{"compound": "monoclinic potassium hexabromoosmate (110) surface", "space_group": "#12", "system": "11.7 Å thick layer", "method": "r2SCAN", "EA [eV]": 5.16}
{"compound": "orthorhombic Pd14CuBi", "space_group": "#38", "system": "neutral Pd vacancy (V(Pd)) (site 5 of 7), 32-site supercell", "method": "HSE06", "electronic density of states near the Fermi level (within about 0.4 eV) [states/eV per atom]": 0.889}
{"compound": "LaZn2In", "system": "(001) film, about 8 Å thick (on the ordered crystal's own axes), with Sn for the outermost In", "method": "PBEsol", "vacuum work function [eV]": 3.31}
{"compound": "tetragonal nickel germanide", "space_group": "#129", "system": "Cu incorporated on the Ni sublattice (Cu(Ni)), 1-in-16 replacement", "method": "PBEsol", "substitutional energy [eV]": 1.04}
{"compound": "tetragonal gold(III) phosphate", "space_group": "#82", "method": "HSE06", "bulk modulus B [GPa]": 63}
{"compound": "rhombohedral BaPdZnAl (11-20) surface", "space_group": "#160", "system": "8.7 Å thick layer", "method": "WC", "vacuum work function [eV]": 2.64}
{"compound": "cubic BeZn3S4", "space_group": "#215", "method": "HSE06", "bulk modulus B [GPa]": 80}
{"compound": "monoclinic Pt2Pd2Ni5 (100) surface", "space_group": "#12", "system": "10.4 Å thick layer", "method": "AM05", "magnetic moment [μ_B/atom]": 0.56}